Calculated properties

We ran HSE06-D3(BJ)//r²SCAN+rVV10 on MoCl5 adsorbed on a full inhibitor layer of aniline (bound by aniline → C6H6N* + H*; 1.4 per nm²) on dried a-SiO₂ with strained, exposed Si sites and 1.4 free OH/nm² (1.45 nm² cell) (remark: not checked against measurements; one patch of a glass that a learned potential made; the slab has a lower form) and found that its energy change on adsorption of the intact molecule (negative if bound) is -1.09 eV.